Calculated properties

HSE06 gives a defect pair of a magnesium-on-silicon substitution and a boron-on-carbon substitution in 4H-SiC (P6_3mc, hexagonal) (in the hh configuration (C on h, Si on h), M = 0 μB (q = +3) and 1 μB (q = +2), metastable structure at q = +2) (remark: it has rearranged away from the named sites; the same atoms are lower as another defect; one charge is never the lowest (negative U); such energies were too low in their lab check) a vertical emission energy if radiative (electron capture at charge +3) of 1.35 eV, a vertical photoionization energy (electron release from charge +2) of 2.34 eV, a vertical emission energy if radiative (hole capture at charge +2) of 0.80 eV and a vertical photoionization energy (hole release from charge +3) of 1.80 eV. PBEsol predicts that Ta_5/ML-MoTe2 (ML = monolayer) (best structure from the search, no reaction with the substrate) (remark: the same calculation in r2SCAN+rVV10 missed its lab check; rests on an intact structure that is metastable against reacting with the surface) has a binding energy per atom against isolated adatoms (positive if bound) of 3.21 eV, an energy to detach one atom as an isolated adatom of 4.58 eV and an energy to split into adsorbed clusters of 3 and 2 atoms of 5.58 eV.